{"compound": "SiF3I* → SiF3* + I* step on ZrSi2(021) with Si termination and axes c < a < b", "method": "RPBE//rev-vdW-DF2", "remark": "the saddle is mainly another motion than the bond's breaking; the reactant is unbound in this method, so this means little", "activation energy from the adsorbed reactant [eV]": 0.25}
{"compound": "gaseous Zn(OH)(Me-amd)", "system": "name: (N,N'-dimethylacetamidinato)(hydroxo)zinc", "method": "binary-encounter-Bethe (BEB) theory on G0W0 levels//ωB97X-D3(BJ)", "remark": "this method missed its lab check", "peak total electron-impact ionisation cross-section [Å²]": 19.7}
{"compound": "hexagonal TaN", "space_group": "P-6m2", "system": "vacancy-mediated Cd diffusion, on Ta's site, paired with a vacancy of Ta, rich limits set by the pure elements or spontaneous vacancies, ignoring other compounds", "method": "r2SCAN meta-GGA", "remark": "this method missed its lab check; diffusion in real samples may be far faster", "activation energy of diffusion with equilibrium vacancies, Ta-rich [eV]": 6.59, "activation energy of diffusion with equilibrium vacancies, N-rich [eV]": 3.94}
{"compound": "α-quartz SiO2", "space_group": "P3_221", "system": "S atom occupying an O lattice site next to an Al atom occupying a Si lattice site, charge 0, spin 1/2, about C1 symmetry, nucleus: O with 2 Si at 1.59 to 1.62 Å, 3.02 Å from the atom with the most spin", "method": "DD-PBE0 on HSE06 geometries", "¹⁷O A_iso [MHz]": -3.71, "¹⁷O anisotropic HFCC A_aniso (A∥ = A_iso + 2A_aniso) [MHz]": -4.14, "¹⁷O quadrupolar coupling constant C_Q [MHz]": -5.46, "N↑ − N↓ in the atom's Voronoi cell [electrons]": 0.023}
{"compound": "4H-SiC(0001):H (1 H per top Si)", "system": "band of the Si-H stretch of SiH bonded to three C (5 modes per cell) at the reacting site before the step Si-H* + Hf(NMe2)4 → Si-Hf(NMe2)3* + HNMe2, 1.0 nm² cell", "method": "GGA-PBEsol", "bond length averaged over the stretching bonds [Å]": 1.505}
{"compound": "rutile GeO2", "system": "Ir atom occupying a Ge lattice site, in its lowest form at each charge", "method": "HSE06 hybrid DFT", "remark": "not checked against measurements", "ΔV_rel (q = +1, E_F = E_V) [Å^3]": 4.2, "charge-state +1 relaxation volume, Fermi level pinned to the conduction band edge [Å^3]": 12.7}
{"compound": "a-InGaZnO (In:Ga:Zn = 2:1:2)", "system": "O atom (bonded to 1 In, 1 Ga and 1 Zn; 2.80 Å from the defect) at an O vacancy (charge +2; the missing O was bonded to 1 In, 1 Ga and 1 Zn; nearest metals Zn at 2.7 Å, Zn at 2.7 Å, Ga at 2.8 Å, In at 3.1 Å and Ga at 3.6 Å)", "method": "r2SCAN meta-GGA", "remark": "such values missed their lab check; a learned potential made the glass; includes a lasting rearrangement of the glass", "nuclear quadrupole coupling constant C_Q of ¹⁷O [MHz]": 5.34, "η (EFG)": 0.56}
{"compound": "OH⁻ attack on an InF2(H2O)-NHIn(OH)2(H2O) cluster representing InN with In–N bond rupture in aqueous medium", "system": "3 further explicit waters, etchant at 1 mol/L, hydrolysis", "method": "r²SCAN-D4/SMD//B3LYP-D4", "remark": "this method missed its lab check; the change with temperature is unreliable; the metal has fewer neighbors than in many solids, so may react far more easily than its film; the metal may hold too few waters; ωB97M-V's barriers on metals are below measured ones; forms with a further bridge, which can be much lower, were left out", "log10 of the reaction rate per bond in 1/s from the Eyring equation at 80 °C with 1 M etchant": 4.1}
{"compound": "interstitial H in amorphous In-Si oxide (In:Si = 5:1)", "system": "155-atom sample no. 1", "method": "r2SCAN meta-GGA", "remark": "a learned potential made the glass; not checked against measurements; the RPA puts such levels lower in energy", "energy below the CB edge at which the formation energies of the most stable +1 site and the most stable -1 site cross (hydride only for charge -1) [eV]": -1.04}
{"compound": "(110)-oriented silicon with hydrogen surface termination outside the reaction site", "system": "band of the Ge-H stretch of GeH bonded to Ge and two Si (one mode per cell) at the reacting site after the step GeH4(g) → GeH3* + H* (at two bonded surface atoms (bare Ge and bare Ge)), 1.3 nm² cell", "method": "GGA-PBEsol", "remark": "the product may have lower forms", "bond length averaged over the stretching bonds [Å]": 1.549}
{"compound": "iridium grain-boundary diffusion along the CSL Σ5 (310)[001] symmetric tilt boundary in face-centred cubic rhodium", "method": "r2SCAN meta-GGA", "remark": "this method missed its lab check; may depend on the cell's width", "diffusion activation energy along [1-30], including any defect formation [eV]": 1.64, "activation energy in the easiest direction minus the bulk value [eV]": -2.53, "activation energy in the easiest direction minus the bulk value, plus the segregation energy [eV]": -2.57}
{"compound": "Hf0.5Zr0.5O2(001) thin-film capacitor (polar Pca2_1 phase) with ZrN(001) electrodes at zero bias (short circuit)", "system": "8 cation planes thick, ordered alloy, rock-salt ZrN strained to fit the film, abrupt single-domain model, polarization counted from cubic fluorite, at the interface that the polarization points away from", "method": "r²SCAN+rVV10", "remark": "not checked against measurements; the film reconstructed here", "distance between the film's outermost cation plane and the first electrode plane [Å]": 3.03, "Δz_buckling (first electrode layer) [Å]": 0.13, "Bader charge summed over the near half of the electrode, per interface area [e/nm²]": 2.57, "mean Bader charge on the outermost oxygen atoms of the film [e]": -1.34, "maximum O–cation rumpling at the film's termination (positive for O outward) [Å]": 1.00}
{"compound": "a-In-Ga-O (cation ratio In:Ga = 1:1)", "system": "In atom (with a share of the trapped electrons; neighbours O at 2.12, 2.15, 2.21 and 2.33 Å; nearest metal Ga at 2.63 Å; 1.85 Å from the defect) at an O vacancy (charge 0; the missing O was bonded to 1 In and 2 Ga; nearest metals Ga at 1.4 Å, In at 1.9 Å, Ga at 2.2 Å, In at 3.6 Å and Ga at 3.7 Å)", "method": "HSE06 on r²SCAN geometries", "remark": "such values missed their lab check, which had only other elements; a learned potential made the glass; the sign means little, as η is near 1", "¹¹⁵In quadrupole coupling C_Q (eQV_zz/h) [MHz]": -317, "η (EFG)": 0.99}
{"compound": "SiF3OH···H2O precursor complex on the gas-phase protolysis pathway to SiF2(OH)2 + HF", "system": "singlet", "method": "PBE0-D3(BJ)//ωB97X-D3(BJ)", "remark": "not checked against measurements", "enthalpy relative to the separated reactants at 298 K [kJ mol⁻¹]": -30.8}
{"compound": "GaN", "system": "Sc atom occupying a Ga lattice site next to a Ca atom occupying a Ga lattice site, charge 0, spin 1/2, about C1 symmetry, nucleus: Ca with 4 N at 2.19 to 2.25 Å, part of the defect, 2.25 Å from the atom with the most spin", "method": "DD-PBE0 on HSE06 geometries", "remark": "the isotropic part lacks core polarization", "A_iso(⁴³Ca) [MHz]": -7.53, "anisotropic ⁴³Ca hyperfine constant b (A∥ = a + 2b) [MHz]": -7.12}
{"compound": "gas-phase dissociative electron attachment e⁻ + TeCl(NHtBu) → Te(NHtBu)⁻ + Cl", "method": "B2GP-PLYP-D3(BJ)//ωB97X-D3(BJ)", "remark": "not checked against measurements", "0 K thermochemical threshold energy [eV]": 1.19}
{"compound": "cubic Au", "space_group": "Fm-3m", "system": "one fluorine atom captured by a single vacancy, vacancies in equilibrium, under 1 bar each of HF and H2, if no compound forms", "method": "r²SCAN+rVV10 on rescaled r²SCAN geometries", "remark": "not checked against measurements; it has a very soft mode at the vacancy, so its vibrations are rough", "log10 of the fluorine solubility (atoms per host atom) at 100 °C": -24.6, "log10 of the fluorine solubility (atoms per host atom) at 400 °C": -14.8, "log10 of the fluorine solubility (atoms per host atom) at 800 °C": -10.1}
{"compound": "a-In-Zn-O (cation ratio In:Zn = 2:1)", "system": "O atom (neighbours In at 2.02 Å (which has 5 O), In at 2.10 Å (6 O), In at 2.13 Å (6 O)), defect-free, quenched sample 7, 1 eV broadening, energy scale calibrated to ZnO's measured peak", "method": "r²SCAN with half a core hole", "remark": "such values missed their lab check; a learned potential made the glass", "rising-edge energy at 0.25 Mb in the O K-edge absorption spectrum [eV]": 531.35, "O K-edge XAS centroid (528–548 eV) [eV]": 538.40, "oxygen K-edge absorption peak energy (1st of 3 peaks) [eV]": 533.2, "position of the 2nd of 3 oxygen K-edge absorption peaks [eV]": 538.5, "O K-edge absorption peak energy (3rd of 3 peaks) [eV]": 542.9}
{"compound": "a-InGaZnO (In:Ga:Zn = 1:3:2)", "system": "O atom (bonded to 1 In and 2 Zn; 3.24 Å from the defect) at interstitial H (charge -1; as H on metal; nearest metals Ga at 1.8 Å, In at 1.9 Å, Ga at 3.1 Å, Ga at 3.3 Å and Ga at 3.3 Å)", "method": "r2SCAN meta-GGA", "remark": "not checked against measurements; a learned potential made the glass; usually not the lowest form at this charge; includes a lasting rearrangement of the glass; without the cell's charged background, about 0.2 eV higher per unit of positive charge; with the core hole its sign may differ", "ΔE_B(O 1s, initial state) with respect to the pristine-film O average [eV]": -0.36, "defect-induced initial-state shift in the O 1s binding energy of the same atom [eV]": 0.04}
{"compound": "bare Mo(110)", "system": "ordered monolayer of the sulfonic acid C6H6O3S (R-SO3H → RSO3* + ½ H2, R = phenyl), 4.77 molecules per nm², 2 per cell", "method": "optB88-vdW on rev-vdW-DF2 geometries", "remark": "this kind of calculation missed its lab check; such changes were mostly too negative; noisy by about 0.05 eV", "Φ_coated − Φ_uncoated [eV]": -2.84}
{"compound": "a-InGaZnO (In:Ga:Zn = 4:1:1)", "system": "In atom (neighbours O at 2.13, 2.14, 2.14 and 2.15 Å; H at 1.85 Å; nearest metal In at 3.28 Å; 1.85 Å from the defect) at interstitial H (charge -1; as H on metal; nearest metals In at 1.8 Å, In at 2.1 Å, Zn at 3.0 Å, In at 3.1 Å and In at 3.4 Å)", "method": "HSE06 on r²SCAN geometries", "remark": "such values missed their lab check, which had only other elements; a learned potential made the glass; usually not the lowest form at this charge", "¹¹⁵In quadrupole coupling C_Q (eQV_zz/h) [MHz]": 217, "η (EFG)": 0.46}
{"compound": "amorphous In-Ga-Zn oxide (In:Ga:Zn = 1:4:1)", "system": "O atom (neighbours Ga at 1.92 Å (which has 4 O), Zn at 1.95 Å (4 O), Ga at 2.00 Å (5 O), Ga at 2.01 Å (4 O); 2.87 Å from the defect) at an O vacancy (charge 0; the missing O was bonded to 2 Ga; nearest metals Ga at 1.7 Å, Ga at 1.7 Å, Zn at 2.7 Å, Ga at 2.9 Å and Zn at 3.1 Å), 1 eV broadening, energy scale calibrated to ZnO's measured peak", "method": "r²SCAN with half a core hole", "remark": "not checked against measurements; a learned potential made the glass", "absolute height of the 1st of 2 peaks in the oxygen K-edge absorption spectrum [Mb]": 1.25, "X-ray absorption cross-section σ at the 2nd of 2 O K-edge peaks [Mb]": 1.07}
{"compound": "polar orthorhombic HfO2", "space_group": "Pca2_1", "system": "Si atom occupying a Hf lattice site next to a N atom occupying an O lattice site, charge 0, spin 1/2, on the O site with 3 Hf at a mean 2.10 Å, about C1 symmetry, nucleus: O with 4 Hf at 2.11 to 2.27 Å, 2.88 Å from the atom with the most spin", "method": "DD-PBE0 on HSE06 geometries", "remark": "this charge is never the stable one; the electron may be partly the host's own", "¹⁷O A_iso [MHz]": -6.39, "¹⁷O anisotropic HFCC A_aniso (A∥ = A_iso + 2A_aniso) [MHz]": -2.95, "¹⁷O quadrupolar coupling constant C_Q [MHz]": -1.57, "N↑ − N↓ in the atom's Voronoi cell [electrons]": 0.017}
{"compound": "clean β-Ga2O3(010)", "system": "reaction NH3 → NH2* + H* (dissociative adsorption), 1.37 nm² cell", "method": "r²SCAN+rVV10", "zero-point vibrational contribution to the activation energy out of the adsorbed precursor state [eV]": -0.06, "difference in zero-point energy between the transition state and the separated reactants [eV]": 0.08, "ZPE shift of the initial-state adsorption energy (before reaction) [eV]": 0.14, "ZPE correction to the reaction energy, separated reactants → product [eV]": 0.13}
{"compound": "H⁺ release from aqueous [Mg(C2HO4)(H2O)4]⁺ to form dissolved [Mg(C2O4)(H2O)4]", "system": "ligand, in any protonation state: oxalate", "method": "ωB97M-V/SMD//B3LYP-D4 with no outer waters and a literature proton hydration energy", "remark": "this method missed its lab check; the method's mean absolute error on like measurements is 4.1 log units", "acid dissociation constant (pKa) at 25 °C": -1.1, "standard Gibbs free energy of reaction at 25 °C [kJ mol⁻¹]": -6.4}
{"compound": "corundum (Al2O3)", "system": "Ca atom occupying an Al lattice site next to a C atom occupying an Al lattice site, charge -1, spin 1/2, about C1 symmetry, nucleus: Al with 6 O at 1.83 to 1.97 Å, 2.7 Å from the atom with the most spin", "method": "HSE06 hybrid DFT", "remark": "the sign means little, as η is near 1", "²⁷Al quadrupolar coupling constant [MHz]": -1.23, "quadrupole asymmetry parameter": 0.95}
{"compound": "beta-Si3N4", "space_group": "P63/m", "system": "Mg on Si's site next to Ti on Si's site, net spin 1 μB at charge -1 and 0 μB at charge -2", "method": "DD-r²SCAN", "remark": "such values missed their lab check", "PL FWHM (0 K, electron capture, initial charge -1) [eV]": 0.70, "PL band width W(0 K) for hole capture by the -2 state [eV]": 0.61}
{"compound": "bare ruthenium (0001) substrate", "system": "band of the twist of CH2 bonded to O and Ru (mixed with the rock of CH2 bonded to O and Ru; one mode per cell) at the reacting site after the step OMe* → H2C=O* + H* (earlier: OMe is adsorbed alone), 1.0 nm² cell", "method": "r²SCAN+rVV10", "remark": "not checked against measurements; the product may have lower forms", "infrared band strength per cell for out-of-plane polarisation [km/mol]": 0.0}
{"compound": "CH3 adsorbed on an Al/Ni-terminated NiAl(110) slab already carrying 3.0 Me-amd per nm²", "system": "1.64 nm² cell, Me-amd: N,N'-dimethylacetamidinate", "method": "rev-vdW-DF2", "remark": "this method missed its lab check on clean surfaces; the clean surface's cell may differ in width", "change in E_ads with respect to the pristine surface (positive = less strongly bound) [eV]": 0.08}
{"compound": "interstitial Ni in OSG (SiCOH) (a quarter of bridging linkages CH2)", "system": "charge 0, mean over cells' lowest sites", "method": "r2SCAN meta-GGA", "remark": "not checked against measurements; the glass is a bond-switching model", "incorporation energy with respect to bulk Ni [eV]": 2.82, "solution energy (atomic Ni reference) [eV]": -1.77}
{"compound": "cubic BAs", "space_group": "F-43m", "system": "Ni on B's site, in its lowest form at each charge", "method": "HSE06 hybrid DFT", "remark": "not checked against measurements", "ΔV_rel (q = -2, E_F = E_V) [Å^3]": 10.8, "charge-state -2 relaxation volume, Fermi level pinned to the conduction band edge [Å^3]": 12.9, "strain derivative of the defect formation energy, dE_f/dε, for biaxial tension in the (001) plane, q = -2, E_F at the VBM [meV/%]": -149, "strain sensitivity of the defect formation energy under [110] uniaxial tensile stress, signed minimum over orientations (q = -2, Fermi level at VBM) [meV/%]": -95, "maximum strain derivative of the defect formation energy over orientations, uniaxial tension along [110], charge state -2, Fermi level at the VBM [meV/%]": -51}
{"compound": "(111) face of germanium with one hydrogen atom chemisorbed on each outermost atom", "system": "band of the rock of CH3 bonded to Si (mixed with the antisymmetric Si-C stretch of CH3 bonded to Si; the 2nd highest in wavenumber of 3 such; 2 modes per cell) at the reacting site after the step Ge-H* + SiMe3(NMe2) → Ge-SiMe3* + HNMe2, 1.2 nm² cell", "method": "r²SCAN+rVV10", "remark": "not checked against measurements; the product may have lower forms", "infrared band strength per cell for out-of-plane polarisation [km/mol]": 0.0}